Calculated properties

- monoclinic Sr₂MoO₄ (space group P2₁/c, no. 14): r²SCAN+U ΔHf -2.71 eV atom⁻¹
- orthorhombic Ca₃Pb₂Sn₄ (space group Cmmm, no. 65): r²SCAN+rVV10 calculated Eg 0.00 eV